DFT results

Within PBEsol, TaNbP2 (Imm2, no. 44) (ordered, space group Imm2, 50% unlike pairs) is found to have an energy measured from that of the Imm2 ordering with an unlike-pair fraction of 33% of -0.581 meV per atom.